{"formula": "otherwise clean (11-20)-oriented InN surface", "case": "reaction NH2* → NH* + H* (decomposition of an adsorbed fragment; the group's H moves to a surface N atom that is three or more bonds from its site, and its N atom bonds to a surface In atom that is two bonds from its site) at two bonded surface atoms (In-NH2 and N-H), A = 1.40 nm² per surface cell", "xc": "transition-state theory on rev-vdW-DF2//r²SCAN+rVV10", "remark": "r2SCAN+rVV10 missed its lab check on barriers", "log10 of the rate constant of crossing the barrier in s⁻¹ (400 °C)": 5.8, "log10 of the rate constant of crossing the barrier in s⁻¹ (550 °C)": 6.9, "log10 of the rate constant of crossing the barrier in s⁻¹ (700 °C)": 7.7}
{"formula": "α-cristobalite SiO2(101) at a hydroxyl coverage of 4.9 nm⁻² (one OH per silanol Si)", "case": "reaction Si-O-H* + Ti(OMe)4 → Si-O-Ti(OMe)3* + MeOH (next cycle's ligand exchange; following O-H* + SiCl4 → O-SiCl3* + HCl and then O-SiCl3* + H2O → O-SiCl2(OH)* + HCl and then O-SiCl2(OH)* + H2O → O-SiCl(OH)2* + HCl and then O-SiCl(OH)2* + H2O → O-Si(OH)3* + HCl; the grafted Si is bonded to one O of the surface), in-plane supercell area of 1.63 nm²", "xc": "transition-state theory on r²SCAN+rVV10", "remark": "this method missed its lab check on barriers; the products lie above the transition state", "log10 of the rate constant of crossing the barrier in s⁻¹ (from the adsorbed state, 100 °C)": 10.3, "log10 of the rate constant of crossing the barrier in s⁻¹ (from the adsorbed state, 200 °C)": 10.9, "log10 of the rate constant of crossing the barrier in s⁻¹ (from the adsorbed state, 300 °C)": 11.2, "log10 of the rate constant of crossing the barrier in s⁻¹ (from the adsorbed state, 400 °C)": 11.5}
{"formula": "β-phase Si3N4 (0001) surface functionalized with NH2 at 6.0 groups/nm² and NH at 6.0 groups/nm²", "case": "etch step (*N)2(*NH)SiCl + HF(g) → (*N)2SiClF···*NH2 (HF adding across the Si-N back bond (to *NH)), simulation cell of 1.50 nm²", "xc": "transition-state theory on HSE06-D3(BJ)//r²SCAN+rVV10 with a CCSD(T) cluster correction", "remark": "r2SCAN+rVV10 missed its lab check on barriers; a higher saddle may lie on the way", "log10 of the rate constant of crossing the barrier in s⁻¹ (from the adsorbed state, 25 °C)": -19.1, "log10 of the rate constant of crossing the barrier in s⁻¹ (from the adsorbed state, 250 °C)": -5.6, "log10 of the rate constant of crossing the barrier in s⁻¹ (from the adsorbed state, 600 °C)": 1.6}
{"formula": "H-terminated Si(110) (one H per surface Si atom)", "case": "etch step (*Si)(*SiH)SiI2 → the surface without it + SiI2(g) (SiI2 leaving; once the site has reacted with 1 HI), simulation cell of 1.25 nm²", "xc": "transition-state theory on rev-vdW-DF2//r²SCAN+rVV10", "remark": "r2SCAN+rVV10 missed its lab check on barriers; its electronic state is in doubt", "log10 of the rate constant of crossing the barrier in s⁻¹ (25 °C)": -4.7, "log10 of the rate constant of crossing the barrier in s⁻¹ (250 °C)": 3.3, "log10 of the rate constant of crossing the barrier in s⁻¹ (600 °C)": 7.6}
{"formula": "H-terminated Si0.5Ge0.5(100)-(2×1) with one H per dimer atom", "case": "etch step (*Ge)(*Si)(*SiH)Ge(OH) + H2O(g) + H2O(g) → (*Si)(*SiH)Ge(OH)2 + *GeH + H2O(g) (H2O breaking the Ge-Ge back bond, with a second H2O as the proton's relay), at the Ge initially bonded to O (1.81 Å), Si (2.40 Å), Si (2.47 Å) and Ge (2.45 Å), breaking its 2.45 Å bond, 1.22 nm² cell", "xc": "transition-state theory on HSE06-D3(BJ)//r²SCAN+rVV10 with a ωB97M-V cluster correction", "remark": "r2SCAN+rVV10 missed its lab check on barriers; one random arrangement of the alloy", "log10 of the rate constant of crossing the barrier in s⁻¹ (from the adsorbed state, 25 °C)": -25.0, "log10 of the rate constant of crossing the barrier in s⁻¹ (from the adsorbed state, 250 °C)": -9.5, "log10 of the rate constant of crossing the barrier in s⁻¹ (from the adsorbed state, 600 °C)": -1.3}